InZrTi (#107) (with the lattice vectors of ScZrIn) was studied in HISS, where its computed electronic band gap equals 0.00 eV.
Within r2SCANh, Na2InLaIBr5 (No. 1) is found to have a computed electronic band gap of 4.07 eV.
Sn<sub>2</sub>S<sub>3</sub>Se (#156) was studied in HSE06+D3(BJ), where its computed electronic band gap equals 0.00 eV.
Within HSE06, ZnCd<sub>3</sub>Se<sub>4</sub> (#215) is found to have a computed electronic band gap of 1.70 eV.
Be2SbN3 (Cmc21) was studied in GW (G0W0 from r2SCAN), where its computed electronic band gap equals 3.40 eV.
Within HSE06, Ti6AgGe (P-6m2) (on the lattice of Ti6AgSn) is found to have a computed electronic band gap of 0.00 eV.
Within CAM-B3LYP, SnBrI<sub>3</sub> (#4) (at 4 GPa) is found to have a computed electronic band gap of 4.40 eV.
Within r2SCANh, AgGaGeSeS3 (No. 1) is found to have a computed electronic band gap of 2.73 eV.
Within r2SCAN+D4, InHgBa<sub>2</sub> (#225) is found to have a computed electronic band gap of 0.00 eV.
Within HSE06, PdNb<sub>6</sub>Ta (#200) is found to have a computed electronic band gap of 0.00 eV.
Within optB86b-vdW, RuBaTe (#187) is found to have a computed electronic band gap of 0.00 eV.
Within HSE06, MoTa<sub>3</sub>As<sub>4</sub> (#5) is found to have a computed electronic band gap of 0.00 eV.